hexagonal C2Sc (P6/mmm, hexagonal), fixed ScB2 cell / revPBE / density of states within about 0.2 eV of the Fermi level: 0.500 states/eV per atom / mean Fermi velocity: 5.910 10⁵ m/s
tetragonal CdS2Zn (P-4m2, tetragonal), +2.4% (001) biaxial strain / GGA-PBEsol / lattice constant a: 4.022 Å / lattice constant c: 5.470 Å / density: 4.540 g/cm³ / mean distance to the nearest neighbour: 2.394 Å / shortest distance from Cd to its first shell of neighbours: 2.516 Å / longest distance from Cd to its first shell of neighbours: 2.516 Å
D022 Al3Ti, at 3 GPa / GGA-PBEsol / density of states within about 0.2 eV of the Fermi level: 0.421 states/eV per atom / mean Fermi velocity: 4.695 10⁵ m/s / Drude plasma energy (mean over directions): 4.297 eV / Drude plasma energy (in the basal plane): 4.420 eV / Drude plasma energy (along c): 4.040 eV / resistivity times mean free path, ρλ (mean over directions): 14.20 10⁻¹⁶ Ω m²
Pb4TeSe3 (Pm-3m) / HSE06 hybrid DFT (remark: doubtful: it includes the strain energy of another functional's geometry) / energy of mixing from PbSe and PbTe in the Fm-3m structure: 26.47 meV/atom
ScAg2 (I4/mmm), on the lattice of ScCu2 / DFT-LDA / density of states within about 0.2 eV of the Fermi level: 0.313 states/eV per atom / mean Fermi velocity: 5.725 10⁵ m/s
tetragonal Ti2W3 (I4/mmm, tetragonal), fixed W3Mo2 cell / GGA-PBEsol / resistivity from phonons at 300 K (in the basal plane): 29.00 μΩ cm / resistivity from phonons at 300 K (along c): 44.72 μΩ cm / electron-phonon coupling constant λ: 1.093 / electrons' mean free path at 300 K: 3.221 nm
wurtzite OZn (P63mc, hexagonal), +1% (0001) biaxial strain / Tersoff (force field) / energy relative to the unstrained cell: 1.620 meV/atom / mean in-plane stress, positive in tension: 2.204 GPa
tetragonal YC2 (I4/mmm), -1% uniaxial strain along [001] / r2SCAN meta-GGA / resistivity times mean free path, ρλ (in the basal plane): 12.50 10⁻¹⁶ Ω m² / resistivity times mean free path, ρλ (along c): 8.160 10⁻¹⁶ Ω m² / energy relative to the unstrained cell: 2.094 meV/atom / uniaxial stress, positive in tension: -5.022 GPa